At the transition-state theory on HSE06-D3(BJ)//r²SCAN+rVV10 with a ωB97M-V cluster correction level, the reaction SiH2Cl2(g) → SiH2Cl* + Cl* (dissociative adsorption) at the two atoms of one dimer (bare Si and bare Si) on otherwise Br-passivated Si(001)-2×1 surface (periodic surface cell, 2.36 nm²) (remark: r2SCAN+rVV10 missed its lab check on barriers) shows a lg(r/s⁻¹) per free surface site, gas → TS, 1 Torr, 600 °C of 3.9, a lg(r/s⁻¹) per free surface site, gas → TS, 1 Torr, 800 °C of 3.5, a lg(r/s⁻¹) per free surface site, gas → TS, 1 Torr, 1000 °C of 3.2, a log₁₀ of the first-order rate constant for reaction from the adsorbed state, in s⁻¹, at 400 °C of 10.4, a log₁₀ of the first-order rate constant for reaction from the adsorbed state, in s⁻¹, at 600 °C of 10.9 and a log₁₀ of the first-order rate constant for reaction from the adsorbed state, in s⁻¹, at 800 °C of 11.2.
At the transition-state theory on r²SCAN+rVV10 level, the etch step (*O)2SiF2 + HCl(g) → (*O)SiClF2 + *OH (HCl breaking the Si-O back bond) on amorphous SiO2 with 4.1 × 10¹⁴ F atoms/cm² (reacting Si: initial d(Si-F) = 1.56, 1.58 Å, d(Si-O) = 1.60, 1.61 Å, 1.61 Å bond broken, 1.45 nm² supercell) (remark: this method missed its lab check on barriers; one patch of a glass that a learned potential made; one site of one small amorphous model; the surface is metastable, as it has a lower form) shows a common logarithm of the rate in s⁻¹ per empty site for crossing the barrier from the gas at 1 Torr and 25 °C of -17.7, a common logarithm of the rate in s⁻¹ per empty site for crossing the barrier from the gas at 1 Torr and 250 °C of -9.1, a common logarithm of the rate in s⁻¹ per empty site for crossing the barrier from the gas at 1 Torr and 600 °C of -4.5, a base-10 logarithm of the first-order rate constant in s⁻¹ for reaction of the adsorbed reactant at 25 °C of -13.0, a base-10 logarithm of the first-order rate constant in s⁻¹ for reaction of the adsorbed reactant at 250 °C of -2.8 and a base-10 logarithm of the first-order rate constant in s⁻¹ for reaction of the adsorbed reactant at 600 °C of 2.6.
According to transition-state theory on r²SCAN+rVV10, the reaction SiH4(g) + H* → SiH3* + H2(g) (exchange with a surface group; the molecule's Si atom gives one of its own H atoms to the leaving group, and takes the surface's) at a surface Si atom on H-terminated Si(001)-(2×1) with one subsurface Ge atom directly below the reaction site (periodic surface cell, 2.36 nm²) (remark: not checked against measurements; a lower path may exist) has a lg(r/s⁻¹) per free surface site, gas → TS, 1 Torr, 400 °C of -11.1, a lg(r/s⁻¹) per free surface site, gas → TS, 1 Torr, 600 °C of -7.2, a lg(r/s⁻¹) per free surface site, gas → TS, 1 Torr, 800 °C of -4.7 and a lg(r/s⁻¹) per free surface site, gas → TS, 1 Torr, 1000 °C of -2.9.
At the transition-state theory on RPBE//r²SCAN+rVV10 level, the etch step (*Ge)2(*GeH)GeF + HCl(g) → (*Ge)2GeClF + *GeH2 (HCl breaking the Ge-Ge dimer bond) on Ge(100)-(2×1):H with one H per dimer atom (supercell cross-section 1.28 nm²) (remark: r2SCAN+rVV10 missed its lab check on barriers) shows a common logarithm of the rate in s⁻¹ per empty site for crossing the barrier from the gas at 1 Torr and 25 °C of -19.0, a common logarithm of the rate in s⁻¹ per empty site for crossing the barrier from the gas at 1 Torr and 250 °C of -9.3 and a common logarithm of the rate in s⁻¹ per empty site for crossing the barrier from the gas at 1 Torr and 600 °C of -4.1.